Simulation summary

Ca<sub>2</sub>CuSi (Amm2, #38) / DFT-r2SCAN / volume per atom 24.1 Å³ per atom
CsPbTeF<sub>7</sub> (Pmn2<sub>1</sub>, #31) / DFT-r2SCAN / high-frequency dielectric constant ε<sub>∞</sub> (r2SCAN) 2.53
RbLiS (P4/nmm) / DFT-HSE06 / calculated minimum direct band gap 4.03 eV
TbZrP<sub>2</sub> (R-3m, #166) / DFT-r2SCAN / formation energy from the elements -1.70 eV atom⁻¹
Ca<sub>2</sub>Si (P6<sub>3</sub>/mmc, #194), (0001)-oriented surface, different surface termination / DFT-r2SCAN / E<sub>surf</sub> 0.90 J m-2
BaPbP (P4/nmm, #129), (001)-oriented surface / DFT-r2SCAN / E<sub>surf</sub> 0.36 J m-2
GaRhO<sub>3</sub> (R-3, #148) / DFT-r2SCAN / magnetic moment per atom 0.00 μB per atom
Sr<sub>2</sub>BeGe<sub>2</sub>O<sub>7</sub> (P-42<sub>1</sub>m, #113) / DFT-r2SCAN / volume per atom 13.4 Å³ per atom